First-principles data

Q: What does r2SCAN+rVV10 give for Ca2NiAu3Ga4 in P-4m2 (biaxial ε∥ = +2.4%, (100) plane)?
A: The density of states within about 0.2 eV of the Fermi level is 0.458 states/eV per atom and the mean in-plane stress, positive in tension is 2.782 GPa.

Task: estimate the DFT-r2SCAN result for Cu4CdAl in C2/m.
Answer: density of states within about 0.2 eV of the Fermi level 0.251 states/eV per atom

Task: estimate the rev-vdW-DF2 result for Ta2NbS6 in P-31m.
Answer: density of states within about 0.2 eV of the Fermi level 0.522 states/eV per atom

Task: estimate the DFT-PBEsol result for CeLi2Zn3 in P6/mmm (remark: doubtful).
Answer: density of states within about 0.2 eV of the Fermi level 1.607 states/eV per atom

Task: estimate the DFT-HSE06 result for Pd3Ge in P63/mmc.
Answer: density of states within about 0.2 eV of the Fermi level 0.236 states/eV per atom

Task: estimate the DFT-HSE06 result for Y4HfRh5 in P4/mmm.
Answer: density of states within about 0.2 eV of the Fermi level 0.283 states/eV per atom

Task: estimate the rev-vdW-DF2 result for W3SSe5 in Cm.
Answer: density of states within about 0.2 eV of the Fermi level 0.411 states/eV per atom

Q: What does DFT (LDA) give for LaMg2Si2 in P-3m1?
A: The density of states within about 0.2 eV of the Fermi level is 0.602 states/eV per atom.

Task: estimate the r2SCAN+D3(BJ) result for Zr2S3Se in Fmm2 (P = 4 GPa).
Answer: density of states within about 0.2 eV of the Fermi level 0.354 states/eV per atom

Task: estimate the DFT-r2SCAN result for SrCd3Al2 in P6/mmm.
Answer: density of states within about 0.2 eV of the Fermi level 0.324 states/eV per atom

Task: estimate the TPSS result for Hg4Ag3 in I4/mmm.
Answer: density of states within about 0.2 eV of the Fermi level 0.330 states/eV per atom

Task: estimate the OFR2 result for Pt2Si3 in P63/mmc (uniaxial strain ∥ [11-20]: -0.5%).
Answer: density of states within about 0.2 eV of the Fermi level 0.285 states/eV per atom

Task: estimate the DFT-PBEsol result for Sc4PdPt2Ga in R-3m (uniaxial strain ∥ [0001]: +0.75%).
Answer: density of states within about 0.2 eV of the Fermi level 0.612 states/eV per atom, energy relative to the unstrained cell 0.440 meV/atom and uniaxial stress, positive in tension 1.121 GPa

Q: What does DFT-PBEsol give for Ta2MoGe2Si4 in C222?
A: The density of states within about 0.2 eV of the Fermi level is 0.257 states/eV per atom.

Task: estimate the DFT-r2SCAN result for V3Nb5 in P4/mmm (on the lattice of V3Mo5).
Answer: density of states within about 0.2 eV of the Fermi level 1.424 states/eV per atom

Q: What does LAK give for TiWN2 in P3m1 (+1.6% uniaxial strain along [1-100])?
A: The density of states within about 0.2 eV of the Fermi level is 0.568 states/eV per atom.

Q: What does DFT-HSE06 give for Nb3W2Mo3 in Immm?
A: The density of states within about 0.2 eV of the Fermi level is 0.385 states/eV per atom.

Q: What does AM05 give for CoPt3 in Pm-3m (ε_biax = +2% in the (110) plane, all other strains zero)?
A: The density of states within about 0.2 eV of the Fermi level is 1.458 states/eV per atom, the mean Fermi velocity is 3.122 10⁵ m/s, the spin polarisation near the Fermi level is -42.74 %, the largest spin moment on one atom is 1.977 μB, the energy relative to the unstrained cell is 19.95 meV/atom and the mean in-plane stress, positive in tension is 10.97 GPa.
Measurements on unstrained CoPt3 (L1_2 ordered, Pm-3m) find an ordered moment of 1.64 μB (for Co, bulk, chemically ordered, polarized neutron scattering).

Task: estimate the DFT-HSE06 result for TaRh in Cmmm (remark: doubtful: the average over energy may be far from the value at the Fermi level itself, and can even change the other way).
Answer: density of states within about 0.2 eV of the Fermi level 0.568 states/eV per atom

Task: estimate the OFR2 result for Y2InGa2P5 in I4mm.
Answer: density of states within about 0.2 eV of the Fermi level 0.329 states/eV per atom

Task: estimate the TM result for Pb3Se4 in C2/m.
Answer: density of states within about 0.2 eV of the Fermi level 0.539 states/eV per atom

Q: What does rMS-RPBEl give for NiIr2Cu3 in Pmmm?
A: The density of states within about 0.2 eV of the Fermi level is 0.915 states/eV per atom.

Task: estimate the DFT-PBEsol result for A-cerium(III) oxide (biaxial ε∥ = -3%, (11-20) plane) (remark: doubtful).
Answer: density of states within about 0.2 eV of the Fermi level 1.622 states/eV per atom

Task: estimate the DFT (LDA) result for La2Cu2Au3 in C2/m.
Answer: density of states within about 0.2 eV of the Fermi level 0.588 states/eV per atom

Q: What does DFT (LDA) give for PbPd6Bi in P4/mmm (remark: doubtful: the k-mesh, or the interpolation on it, may be too coarse)?
A: The density of states within about 0.2 eV of the Fermi level is 0.496 states/eV per atom.

Task: estimate the DFT (LDA) result for BaMgAg2Au3 in C2.
Answer: density of states within about 0.2 eV of the Fermi level 0.343 states/eV per atom

Task: estimate the DFT-r2SCAN result for VMnFe4 in F-43m (remark: doubtful).
Answer: density of states within about 0.2 eV of the Fermi level 0.483 states/eV per atom, spin polarisation near the Fermi level -46.73 %, shear modulus (Hill average) 93.71 GPa, Young's modulus (Hill average) 229.2 GPa, elastic constant C11 250.0 GPa and elastic constant C12 82.03 GPa

Task: estimate the MGGAC result for InTa3Bi5 in P6/mmm (ε_biax = -3% in the (10-10) plane, all other strains zero).
Answer: density of states within about 0.2 eV of the Fermi level 0.509 states/eV per atom

Task: estimate the DFT-HSE06 result for FeCo8 in I4/mmm (under uniaxial strain of +2% in the [110] direction, other dimensions fixed).
Answer: density of states within about 0.2 eV of the Fermi level 0.275 states/eV per atom, spin polarisation near the Fermi level -28.91 % and largest spin moment on one atom 3.296 μB

Q: What does DFT-r2SCAN give for CoCu5Pd3 in Imm2 (P = 20 GPa) (remark: doubtful: the run may have ended in a false, metastable or unconverged electronic or spin state)?
A: The density of states within about 0.2 eV of the Fermi level is 0.567 states/eV per atom, the spin polarisation near the Fermi level is -49.43 % and the largest spin moment on one atom is 1.992 μB.

Task: estimate the DFT-HSE06 result for AuPbBi in P3m1 (constrained to the AuSnBi lattice).
Answer: density of states within about 0.2 eV of the Fermi level 0.403 states/eV per atom and mean Fermi velocity 12.54 10⁵ m/s

Task: estimate the DFT-PBEsol result for Zr3Rh3Al2Ga in Amm2.
Answer: density of states within about 0.2 eV of the Fermi level 0.646 states/eV per atom